Q: What does LAK on r²SCAN geometries give for an O atom (bonded to 2 In and 1 Ga; 2.95 Å from the defect) at an O vacancy (charge +2; the missing O was bonded to 1 In, 2 Ga and 1 Zn; nearest metals In at 2.2 Å, Zn at 2.4 Å, Ga at 2.5 Å, Ga at 2.8 Å and In at 3.1 Å) in amorphous InGaZnO4 (cooled at 3 K/ps) (remark: such values missed their lab check; a learned potential made the glass)?
A: The nuclear quadrupole coupling constant C_Q of ¹⁷O is 2.61 MHz.